[r2SCAN] FeCo10B3 (space group Fm-3m), neutral Fe vacancy defect (Vac_Fe), Fe-rich growth conditions: ΔEf = 1.65 eV
[r2SCAN] MAX-phase V2GeC, neutral Ge vacancy defect (Va_Ge), Ge-rich growth conditions: ΔEf = 1.01 eV
[r2SCAN] LaHo3S6 (space group P21/m), neutral Ho vacancy defect (Vac_Ho), 2e (0.45, 0.25, 0.33), Ho-rich environment: ΔEf = 8.79 eV
[r2SCAN] NiCu (space group P63/mmc), neutral Cu vacancy defect (Vac_Cu), Cu-rich growth conditions: ΔEf = 1.34 eV
[r2SCAN] Ba2NiSi3 (space group P-62m), neutral Ba vacancy defect (Vac_Ba), 3f position, fractional coordinates 0.29, 0, 0, Ba-rich chemical potential: ΔEf = 2.12 eV
[r2SCAN] CaAg11Zn (space group C2/m), neutral Ca vacancy defect (Vac_Ca), Ca-rich growth conditions: ΔEf = 2.81 eV
[r2SCAN+U] SrMgNiF6 (space group P-31c), neutral F vacancy defect (Vac_F), F-rich growth conditions: ΔEf = 6.03 eV
[r2SCAN] BaPdGe3 (space group I4mm), neutral Pd vacancy, Pd-rich: ΔEf = 2.18 eV
[r2SCAN+rVV10] Ga4SbAs3 (space group P-43m), neutral Sb vacancy, Sb-rich: ΔEf = 3.22 eV
[r2SCAN+rVV10] ordered W0.5Mo0.5Se2 (space group P-6m2), neutral W vacancy defect (Vac_W), W-rich growth conditions: ΔEf = 5.40 eV
[r2SCAN] Ac3Al2RhO9 (space group P-3m1), neutral Ac vacancy defect (Vac_Ac), Wyckoff position 2d (1/3, 2/3, 0.84), Ac-rich conditions: ΔEf = 9.03 eV
[r2SCAN+rVV10] Ba3SbBO3 (space group P63/mmc), neutral O vacancy defect (Vac_O), O-rich growth conditions: ΔEf = 6.66 eV
[r2SCAN] IrAl3 (space group P63/mmc), neutral Al vacancy defect (Vac_Al), Wyckoff position 4f (1/3, 2/3, 0.58), Al-rich conditions: ΔEf = -0.62 eV
[r2SCAN] YBiV2O8 (space group I-4m2), neutral O vacancy defect (Va_O), under O-rich conditions, 8i site with fractional coordinates 0.18, 0, 0.67: ΔEf = 4.99 eV
[r2SCAN] ZnC4O4·2H2O (space group C2/c), neutral C vacancy, site 8f at 0.04 0.37 0.34, C-rich: ΔEf = 1.83 eV
[r2SCAN] Ba7Ir12B12 (space group R-3m), neutral Ir vacancy defect (Vac_Ir), Ir-rich environment, lattice site 18h, frac. coords 0.13 0.87 0.14: ΔEf = 2.19 eV